Simulation summary

## orthorhombic ordered Hf2CrZn0.5Cd0.5 (Pmmm), 1/1 SL
r2SCAN results
average bond length from Cd to its 14 closest atoms: 3.129 angstrom